DD-PBE0 on HSE06 geometries gives the Mg_Si-P_Si complex in 4H-SiC (4H polytype, charge +1, spin 1, on the quasi-cubic site of Si and the quasi-cubic site of Si, about C1 symmetry, nucleus: Si with 4 C at 1.85 to 1.89 Å, 3.77 Å from the atom with the most spin) (remark: the isotropic part lacks core polarization) a ²⁹Si isotropic hyperfine coupling constant of 12.7 MHz and a silicon-29 dipolar hyperfine coupling constant (A∥ − A_iso)/2 of 0.23 MHz.